Simulation summary

| Compound | Space group | Case | Functional | Remark | Result | experimental value |
|---|---|---|---|---|---|---|
| Ti2ZnN | Cmcm | (010) surface | r2SCAN meta-GGA | - | work function 4.7 eV | - |
| clausthalite (lead(II) selenide) | - | (100) face | band alignment in G0W0 (on r2SCAN's bands) | - | ionisation energy by G0W0 4.95 eV; electron affinity by G0W0 4.11 eV; margin for making hydrogen at pH 7 by G0W0 -0.08 eV; margin for making oxygen at pH 7 by G0W0 -0.31 eV; limiting margin for splitting neutral water by G0W0 at the most stable face -0.31 eV | PbSe (Fm-3m): electron affinity = 4.2 eV |
| Ni2Si2Y | I4/mmm | - | r2SCAN meta-GGA | - | density 5.89 g/cm³; energy above competing phases -60 meV/atom; cohesive energy 5.43 eV/atom; states at Fermi level 0.60 per eV per atom | - |
| Sr3Cu2Sc2O5Te2 | I4/mmm | - | the study of doping limits (r2SCAN, against HSE06's band edges) | - | n-type doping limit below the conduction-band bottom 2.49 eV | - |
| COTc3 | P-3m1 | - | r2SCAN meta-GGA | - | magnetic moment 0.0 μB per atom | - |
| Bi4Na5S9 | I4/mmm | - | r2SCAN+rVV10 | - | volume 23 Å³ per atom | - |
| B2NbO6Rb | Pna2_1 | (100) face | r2SCAN meta-GGA | - | ionization energy 6.4 eV | - |
| lithium nitride | Pm-3n | (110) face | r2SCAN meta-GGA | perhaps lowered by a distortion | surface energy 1.0 J/m² | - |